Computed values

Q: What does r2SCAN meta-GGA give for the (100) surface of Pd2PtCu (Cmmm)?
A: The workfunction is 4.86 eV.

Task: estimate the r2SCAN meta-GGA result for a Zr$_2$NbSi$_2$(100) slab (P4/mbm).
Answer: surface energy σ 2.43 J/m^2

Q: What does r2SCAN meta-GGA give for SrBi$_2$O$_6$ (P-31m)?
A: The electronic contribution to the dielectric constant from r2SCAN is 4.06.

Q: What does GGA-PBEsol give for BaHfN$_2$ (P4/nmm)?
A: The G is 42 GPa and the elastic modulus (E) is 113 GPa.

Task: estimate the r2SCAN meta-GGA result for a SrAlAs(001) slab (Pnma) (remark: on (001), next to Al and Sr).
Answer: dissociative adsorption barrier of gas-phase N$_2$ (r2SCAN) 0.87 eV, r2SCAN N$_2$* dissociation barrier 1.21 eV and energy of the N$_2$ dissociation transition state with the r2SCAN functional 0.869 eV

Task: estimate the r2SCAN+rVV10 result for Sc$_5$C (R-3m).
Answer: average volume per atom 21.5 Å^3/atom

Task: estimate the r2SCAN meta-GGA result for a TiNbMo(010) slab (Fmm2).
Answer: surface energy σ 2.33 J/m^2

Task: estimate the r2SCAN+rVV10, averaged at 300 K result for Ga1 Na1 Te2 (I4/mcm).
Answer: average effective mass of holes 0.53 m_0

Task: estimate the HSE06 hybrid DFT result for Rb$_2$MoS$_4$ (Pnma).
Answer: calculated VBM–CBM gap 2.36 eV

Task: estimate the r2SCAN+rVV10 result for SrAlSnH (P3m1).
Answer: average volume per atom 22.1 Å^3/atom

Task: estimate the the Wannier-Mott model (on r2SCAN's masses and permittivity) result for BiInO4 (P2/c) (remark: by the Wannier-Mott model).
Answer: calculated electron–hole binding energy counted in the optical gap E$_{opt}$ 0.03 eV

Q: What does r2SCAN+U give for Sr$_4$Cu$_2$O$_7$ (C2/m)?
A: The average volume per atom is 13.8 Å^3/atom.